SrAgNiAs2 [I-4m2], +2% biaxial strain in the (001) plane, other dimensions held
functional: MACE-MPA-0 (machine-learned potential)
lowest optical phonon frequency at Γ (imaginary shown as negative): -40.47 cm⁻¹

CsBa2AsBr2 [P-6m2], +1.5% biaxial strain in the (0001) plane
functional: DFT (PBE)
lowest optical phonon frequency at Γ (imaginary shown as negative): 26.62 cm⁻¹

In₂CO [P3m1]
functional: SevenNet-l3i5 (machine-learned potential)
lowest optical phonon frequency at Γ (imaginary shown as negative): 83.73 cm⁻¹

Pt₂Au [P3̄m1]
functional: EAM (force field)
lowest optical phonon frequency at Γ (imaginary shown as negative): 41.18 cm⁻¹

SrNbO₃ [Pm3̄m], pressurized to 20 GPa
functional: DFT (PBEsol)
lowest optical phonon frequency at Γ (imaginary shown as negative): 131.5 cm⁻¹

ordered Al₀.₇₅In₀.₂₅P [Amm2], +2.25% [100] uniaxial strain, lateral dimensions fixed
functional: DFT (PBE)
lowest optical phonon frequency at Γ (imaginary shown as negative): 70.07 cm⁻¹
average electronic part of the relative permittivity: 8.860

tetragonal ZrOS [P4/nmm], -1% [110] uniaxial strain
functional: DFT (PBEsol)
lowest optical phonon frequency at Γ (imaginary shown as negative): 169.0 cm⁻¹

ordered Al₀.₅Ga₀.₅As [P4̄m2]
functional: DFT (PBEsol)
lowest optical phonon frequency at Γ (imaginary shown as negative): 58.16 cm⁻¹

cubic perovskite KSnI₃
functional: DFT (PBEsol)
remark: doubtful: the k-mesh, or the interpolation on it, may be too coarse
lowest optical phonon frequency at Γ (imaginary shown as negative): -56.95 cm⁻¹

tetragonal PbTiO₃
functional: DFT (PBE)
lowest optical phonon frequency at Γ (imaginary shown as negative): 94.90 cm⁻¹
average electronic part of the relative permittivity: 6.149
n_∞ (orientational average): 2.480
experiment: electronic permittivity = 7 (300 K), refractive index = 2.668 (ceramic, at 633 nm)

ordered In₀.₅Ga₀.₅N [P4̄m2]
functional: PET-OMAD-S+D3(BJ) (machine-learned potential)
lowest optical phonon frequency at Γ (imaginary shown as negative): 139.1 cm⁻¹

ordered GeS₀.₅Se₀.₅ [Pmn2₁]
functional: DFT (LDA)
lowest optical phonon frequency at Γ (imaginary shown as negative): 43.88 cm⁻¹

WS₂, nanosheet, under an in-plane biaxial strain of +1.5%
functional: MACE-MPA-0 (machine-learned potential)
lowest optical phonon frequency at Γ (imaginary shown as negative): 255.0 cm⁻¹

2H-Ge, +2% [112̄0] uniaxial strain
functional: Tersoff (force field)
lowest optical phonon frequency at Γ (imaginary shown as negative): 108.4 cm⁻¹

HfSTe, nanosheet, under an in-plane biaxial strain of +1%
functional: WC
lowest optical phonon frequency at Γ (imaginary shown as negative): 90.41 cm⁻¹

InGaAlAs3 [P3m1], +0.75% uniaxial strain along [11-20]
functional: GFN1-xTB (tight binding)
lowest optical phonon frequency at Γ (imaginary shown as negative): 13.68 cm⁻¹

PbSiC₂ [P3m1], (101̄0) plane strained biaxially by -1%
functional: PET-OMat-S (machine-learned potential)
lowest optical phonon frequency at Γ (imaginary shown as negative): 135.2 cm⁻¹

double perovskite Cs₂NaLaCl₆
functional: DFT (PBE)
lowest optical phonon frequency at Γ (imaginary shown as negative): -32.30 cm⁻¹
average electronic part of the relative permittivity: 2.648
n_∞ (orientational average): 1.627
n_e − n_o: 0.000

1T-HfSe2 [P-3m1], +0.75% biaxial strain in the (0001) plane
functional: DFT (LDA)
lowest optical phonon frequency at Γ (imaginary shown as negative): 97.63 cm⁻¹

Zn₅C₂Te [P6̄2m], (0001) plane strained biaxially by -2%
functional: MACE-MPA-0+D3(BJ) (machine-learned potential)
lowest optical phonon frequency at Γ (imaginary shown as negative): 30.73 cm⁻¹

MgCdTe2 [I-42d]
functional: DFT (PBEsol)
lowest optical phonon frequency at Γ (imaginary shown as negative): 39.39 cm⁻¹
average electronic part of the relative permittivity: 6.907
n_∞ (orientational average): 2.628

BaCaHg₂O₄ [P4/mmm]
functional: MACE-MPA-0 (machine-learned potential)
lowest optical phonon frequency at Γ (imaginary shown as negative): -102.4 cm⁻¹

WRuIrCo [Pmmm]
functional: DFT (PBEsol)
lowest optical phonon frequency at Γ (imaginary shown as negative): 99.05 cm⁻¹

MoSeS [P-3m1], +2.4% biaxial strain in the (0001) plane
functional: PBE+D3(BJ)
lowest optical phonon frequency at Γ (imaginary shown as negative): 29.83 cm⁻¹
average electronic part of the relative permittivity: 14.02
n_∞ (orientational average): 3.744

ZrCl₄ [P2/c], -2% [100] uniaxial strain
functional: PBE+D3(BJ)
lowest optical phonon frequency at Γ (imaginary shown as negative): 48.28 cm⁻¹
average electronic part of the relative permittivity: 3.398
n_∞ (orientational average): 1.843

HgZnTe2 [P3m1]
functional: Stillinger-Weber (force field)
lowest optical phonon frequency at Γ (imaginary shown as negative): 45.25 cm⁻¹

MoSiAs [P4/nmm], in the NbSiAs lattice
functional: DFT (PBE)
lowest optical phonon frequency at Γ (imaginary shown as negative): 111.0 cm⁻¹

Sr2YInSe5 [Cmc21]
functional: MACE-MPA-0 (machine-learned potential)
lowest optical phonon frequency at Γ (imaginary shown as negative): 38.54 cm⁻¹

HfMoN₂ [P6̄m2], (0001) plane strained biaxially by -2%
functional: PET-MAD-S 1.6 (machine-learned potential)
lowest optical phonon frequency at Γ (imaginary shown as negative): 146.8 cm⁻¹

HgMnSeTe [P3m1]
functional: DFT (PBEsol)
lowest optical phonon frequency at Γ (imaginary shown as negative): 27.39 cm⁻¹

Cs4PtPd [R-3m]
functional: DFT (PBEsol)
lowest optical phonon frequency at Γ (imaginary shown as negative): 28.35 cm⁻¹

MgYAuIn [F4̄3m]
functional: PET-OMat-S (machine-learned potential)
lowest optical phonon frequency at Γ (imaginary shown as negative): 58.50 cm⁻¹